Calculated properties

[r²SCAN] diffusion of Ru within the plane of the Σ3 (112)/[1-10] symmetric tilt GB of FCC Cu (remark: this method missed its lab check; may depend on the cell's width): migration energy of the Ru interstitial or interstitialcy along [1-10] = 0.94 eV